First-principles data

## bare, unpassivated (100) TiN, F atom (bonded to C; one of 4 alike) of intact adsorbed hexafluorobutadiene, coverage = 0.86/nm2
r²SCAN+rVV10 results
remark: partly dissociated, with a bond stretched by over 18%; at best metastable, as a reacted form is lower
d_F-C: 1.37 Å
Δz above the uppermost heavy atom of the adsorbate-free surface: 2.6 Å

## tetragonal LuB2C2 (P4/mbm), geometry optimized at the r²SCAN level
LAK results
G/A (ballistic) across (001): 0.536 ×10¹⁵ S/m²
G/A (ballistic) across (100): 0.492 ×10¹⁵ S/m²
G/A (ballistic) across (110): 0.494 ×10¹⁵ S/m²
G/A (ballistic) across (101): 0.495 ×10¹⁵ S/m²
G/A (ballistic) across (111): 0.495 ×10¹⁵ S/m²

## a free-standing (110) film of 2 cation layers cut from tetragonal (P42/nmc) HfO2, indexed on a 3.6 × 3.6 × 5.2 Å cell, bare, held to its symmetry
HSE06 on r²SCAN+rVV10 geometries results
remark: not checked against measurements; keeps its phase only while its symmetry is held; the k-mesh can miss a band edge
electron affinity from the bulk CBM, averaged over both surfaces: 2.16 eV

## gas-phase DEA reaction IrO2Br + e⁻ → IrO2 + Br⁻
B2GP-PLYP-D3(BJ)//ωB97X-D3(BJ) results
remark: not checked against measurements
reaction threshold energy from thermochemistry at 0 K: -0.09 eV

## unsupported (001) nanosheet comprising 6 cationic layers of orthorhombic Pca21-HfO2, polar axis c, 1×2 cell, with 2 × (OH⁻ added on the positive face and H⁺ added on the negative face), doped with 1 Zr for Hf per 52 Å² cell, dopants in the middle layers
r²SCAN+rVV10 results
remark: not checked against measurements; sensitive to the arrangement of H; its sign can depend on which middle layer the dopants took
E_vac offset change vs. undoped film (P+ face minus P− face): 0.01 eV

## W/Ta(110) (single adatom, 1.5% biaxial compression)
transition-state theory on PBEsol with r²SCAN+rVV10's prefactor results
remark: not checked against measurements
single-path hopping rate in the most favorable direction at 25 °C: 0.79 s⁻¹
single-path hopping rate in the most favorable direction at 100 °C: 250 s⁻¹
single-path hopping rate in the most favorable direction at 250 °C: 180000 s⁻¹
single-path hopping rate in the most favorable direction at 400 °C: 6.7e+06 s⁻¹

## Pt4 on S-deficient monolayer MoS2 (freestanding, one S vacancy per 16 top S sites), unreacted with the surface
r²SCAN+rVV10 results
remark: this method missed its lab check; the flat form isn't level
energy of the heaped or upright form less the flat-lying form: -1.05 eV

## wurtzite-structure GaN with 8.33% of its cation sites occupied by La, single-domain (0001) epitaxial film, +2% biaxial strain, alloy modeled by one Ga44La4N48 SQS
DFT-PBEsol results
remark: the same calculation in r2SCAN+rVV10 missed its lab check
effective d33 of a film clamped by its substrate, along the film normal: 4.05 pm/V

## reaction AlH3Cl* + Cu* → AlH2Cl* + CuH* on Al-terminated θ-CuAl2(001)
RPBE//rev-vdW-DF2 results
remark: this method puts whole depositions too far uphill; the surface itself rearranges
energy of reaction with all species adsorbed separately: -0.18 eV

## gaseous Bi(vinyl), name: vinylbismuth
ωB97X-D3(BJ) results
vibrational zero-point energy: 1.119 eV
lowest harmonic wavenumber ν̃_min: 232 cm-1
highest harmonic vibrational frequency: 3210 cm-1

## amorphous oxide of In and Ga in the atomic ratio 3:1, O atom (bonded to 3 In at 2.04 Å), sample 1, generated by quenching, no defect introduced
HSE06 on r²SCAN geometries results
remark: such values missed their lab check; a learned potential made the glass
NQCC C_Q for ¹⁷O: 5.01 MHz

## 4H-carborundum, Ti_{Si}, 4H polytype, charge -1, spin 1/2, on the quasi-cubic site of Si, about C1 symmetry, nucleus: Si with 4 C at 1.84 to 1.90 Å, 3.18 Å from the atom with the most spin, the higher in isotropic coupling's size of 2 such
DD-PBE0 on HSE06 geometries results
remark: not fully relaxed; sensitive to the k-mesh; rough, as it's sensitive to the k-mesh; the isotropic part lacks core polarization
isotropic hyperfine interaction with the ²⁹Si nucleus: -42.6 MHz
b(²⁹Si) (A∥ = a + 2b): -1.52 MHz

## a-InGaZnO4 at a low density of 5.53 g/cm³, O atom (bonded to 1 In and 2 Ga at 1.81 to 2.15 Å), sample 5, generated by quenching, no defect introduced
r²SCAN with semicore states results
remark: such values missed their lab check; a learned potential made the glass
NQCC C_Q for ¹⁷O: 5.67 MHz

## unimolecular gas-phase decomposition of the rearranged NiHCl monocation to NiH + Cl⁺
ωB97M-V//ωB97X-D3(BJ) results
remark: not checked against measurements
E_diss at 0 K: 8.23 eV

## gaseous Mo(iPrCp), name: (isopropylcyclopentadienyl)molybdenum
B2GP-PLYP-D3(BJ)//ωB97X-D3(BJ) results
electronic spin-splitting energy, E(S = 1/2) − E(S = 5/2): 0.11 eV
E_el(quartet) − E_el(sextet): 0.10 eV

## an extra Ba atom in hydrogenated amorphous silicon nitride (SiN:H) with 20% H, charge +2, Fermi level at mid-gap, mean over cells' lowest sites
DFT (r2SCAN) results
remark: not checked against measurements; the glass is a bond-switching model; the guest binds to a flaw of the glass in some cells
formation energy in the Ba-rich limit (bulk Ba reference): -1.53 eV
E_sol (ref. free Ba atom): -3.54 eV